r2SCAN+rVV10 predicts that CoRh2Te6 (#12) has an average interband ε₂ between 800 and 2500 nm of 24. DFT-r2SCAN gives Na2BaNp2O7 (#139) a magnetic moment of 0.0 μB per atom. DFT-r2SCAN gives YSc11 (P6/mmm) a ħω_p of 1.61 eV, a v_F,rms of 1.59 ×10⁵ m/s, a product of resistivity and mean free path of 33.8 ×10⁻¹⁶ Ω m², a lowest plasma frequency ω_p of 0.96 eV, a maximum plasma frequency of 2.43 eV and a product of resistivity and electron mean free path along the most favourable axis of 15.8 ×10⁻¹⁶ Ω m². DFT-r2SCAN predicts that HfNiPb (F-43m) has an E_above_hull of 0.0 meV/atom, an energy of cohesion of 5.01 eV/atom, a volumetric mass density of 12.62 g cm⁻³ and a formation energy with SOC of -0.403 eV/atom. DFT-r2SCAN predicts that CaRuAl4Si2 (P4/mmm) has an average interband ε₂ between 800 and 2500 nm of 25. r2SCAN+U gives Mg30CoNbO32 (#123) a mean Bader effective charge Q_B of Mg of 1.74 e, a mean Bader effective charge Q_B of Co of 0.69 e, a mean Bader effective charge Q_B of Nb of 1.92 e and a mean Bader effective charge Q_B of O of -1.72 e. DFT-r2SCAN predicts that AgZn6Al5 (C2/m) has a 450 nm reflectance of 80 %, a 550 nm reflectance of 78 %, a 633 nm reflectance of 81 % and a 650 nm reflectance of 83 %. DFT-r2SCAN predicts that Mg3IrPt2In3 (#189) has a ρλ along the worst axis of 18.4 ×10⁻¹⁶ Ω m². DFT-r2SCAN predicts that ZrNbSb (I4/mmm) (remark: metallic, and in good metals electrons carry most of the heat) has a Pugh's ratio B/G of 3.11, a longitudinal sound velocity of 4.88 km/s, a S-wave velocity V_S of 2.32 km/s, a mean sound speed of 2.61 km/s, a Debye temperature T_D of 280 K and a minimal lattice thermal conductivity (k_min) of 0.69 W/(m·K). DFT-r2SCAN predicts that Mg5InAl (#15) has a mean Bader effective charge Q_B of Mg of 1.22 e, a mean Bader effective charge Q_B of In of -2.86 e and a mean Bader effective charge Q_B of Al of -3.25 e. r2SCAN+rVV10 predicts that CaSb2Te4 (R-3m) has a per-atom electron population of the occupied Sb(5s) states of 1.9, a mean energy of the filled antimony 5s states measured from the valence band edge of -8.93 eV, a per-atom electron population of the occupied Sb(5p) states of 2.7, a per-atom electron population of the occupied Te(5s) states of 1.9, a mean energy of the filled tellurium 5s states measured from the valence band edge of -11.11 eV and a per-atom electron population of the occupied Te(5p) states of 4.6. DFT-r2SCAN predicts that ZrCu2Cd (#225) has a stiffness matrix element C11 of 174 GPa, a stiffness matrix element C12 of 104 GPa and a stiffness matrix element C44 of 81.5 GPa. DFT-r2SCAN gives KLiBaH4 (#63) a magnitude of the Li quadrupole coupling constant of 0.114 MHz, a highest NQR transition frequency for Li of 0.058 MHz, a principal component of the electric field gradient at the barium site of -3.51 ×10²¹ V/m², a barium electric field gradient (EFG) asymmetry parameter of 0.30, a magnitude of the Ba quadrupole coupling constant of 20.0 MHz and a highest NQR transition frequency for Ba of 10.2 MHz. DFT-r2SCAN gives CaNi2Al10 (Cmcm) a ħω_p of 3.78 eV, a v_F,rms of 4.81 ×10⁵ m/s, a product of resistivity and mean free path of 18.0 ×10⁻¹⁶ Ω m², a lowest plasma frequency ω_p of 2.83 eV, a maximum plasma frequency of 4.31 eV and a product of resistivity and electron mean free path along the most favourable axis of 14.1 ×10⁻¹⁶ Ω m². DFT-r2SCAN predicts that Ca2Rh4AlSi3 (#115) has a hyperbolic bandwidth of 0.00 eV and an average interband ε₂ between 800 and 2500 nm of 44. DFT-r2SCAN predicts that La5PtIn2 (#55) has an ε′(633 nm) of -4.4 and an imaginary part of the dielectric constant at a wavelength of 633 nm of 18. DFT-r2SCAN predicts that Sn3(PO4)F3 (R3) has a hole eff. mass (ab plane) of 3.3 m₀ and a hole eff. mass (c direction) of 5.2 m₀. r2SCAN+U gives SrFeTeO6 (#163) a Fe spin moment magnitude (with SOC) of 3.40 μB and a total spin moment (SOC included) of 4.00 μB per formula unit. DFT-r2SCAN gives MnRh6Ir (#123) an E_f of -0.1 eV/atom. DFT-HSE06 predicts that Ca14Zn4Al12O35 (F23) has a calculated bandgap energy of 0.4 eV. r2SCAN+U shifted to the HSE06 gap predicts that BaCr2O4 (Pmmn) has an optical absorption edge at 1 μm⁻¹ (direct transitions only) of 4.36 eV, a calculated absorption threshold measured from the band-gap energy of 0.55 eV, an optical absorption edge at 10 μm⁻¹ (direct transitions only) of 4.91 eV, a direct-transition absorption coefficient α(589 nm) of 0.00 per μm and an ideal solar cell efficiency η (thickness L = 0.5 μm, direct absorption) of 0.0 %. DFT-r2SCAN gives Bi3Mg2Sb3O14 (R-3m) a per-atom electron population of the occupied Bi(6s) states of 1.9, a mean energy of the filled bismuth 6s states measured from the valence band edge of -8.19 eV, a per-atom electron population of the occupied Bi(6p) states of 1.2, a mean energy of the filled bismuth 6p states measured from the valence band edge of -3.79 eV, a per-atom electron population of the occupied Sb(5s) states of 0.7 and a mean energy of the filled antimony 5s states measured from the valence band edge of -8.55 eV. DFT-r2SCAN predicts that TmFe4Al8 (#139) has a net non-4f magnetic moment of 6.93 μB per formula unit, a magnetization excluding 4f moments of 0.43 T and a Fermi-level spin polarization in percent (4f moments excluded) of -45. r2SCAN+rVV10 gives LaInBi2 (#123) a per-atom electron population of the occupied La(5d) states of 2.3, a centroid of the occupied La 5d PDOS (E_F = 0) of -1.95 eV, a per-atom electron population of the occupied La(4f) states of 0.2, a centroid of the occupied La 4f PDOS (E_F = 0) of -1.26 eV, a per-atom electron population of the occupied In(5s) states of 1.5 and a centroid of the occupied In 5s PDOS (E_F = 0) of -4.62 eV. DFT-r2SCAN predicts that Ga5Al (#11) has a bare intraband plasma frequency ħω_p of 9.20 eV, a minimum unscreened plasma energy over polarizations of 8.38 eV, an energy of the lowest plasmon mode of 13.94 eV, a plasmonic FOM (−Re ε/Im ε) at 633 nm of 0.63, a solar absorptance of an opaque sample of 16 % and a T_lum (film thickness 10 nm) of 6 %. DFT-r2SCAN predicts that Ca2LaRhO6 (#14) has a magnetization of 0.17 T and a spin polarisation at the Fermi level of -100 %. DFT-r2SCAN predicts that Yb2Cu(SO4)2(TeO3)2 (#2) has an Yb spin moment magnitude (with SOC) of 0.85 μB, a Cu spin moment magnitude (with SOC) of 0.71 μB and a total spin moment (SOC included) of 2.83 μB per formula unit. DFT-r2SCAN gives Cs2RbGdF6 (#14) an onset of opposite-spin states below the top of the valence band of 0.85 eV and a conduction band edge splitting ΔE_c between spin channels of 0.04 eV. DFT-r2SCAN predicts that Sc2ZrTiN4 (#10) has a ρλ along the worst axis of 12.1 ×10⁻¹⁶ Ω m². DFT-r2SCAN gives MgRuSb (#129) an interband contribution to ε_2 at 3 eV of 8.5 and an interband contribution to ε_2 at 5 eV of 8.7. DFT-r2SCAN predicts that Ti2Ir2GaAl (#187) has a Ti 3d projected DOS at the Fermi level (states/eV per Ti atom) of 0.56, an Ir 5d projected DOS at the Fermi level (states/eV per Ir atom) of 0.33, a Ga 4s projected DOS at the Fermi level (states/eV per Ga atom) of 0.033, a Ga 4p projected DOS at the Fermi level (states/eV per Ga atom) of 0.16 and an Al 3p projected DOS at the Fermi level (states/eV per Al atom) of 0.21. DFT-r2SCAN predicts that CaMgPd2Ge2 (#164) has a calculated bandgap energy of 0.0 eV.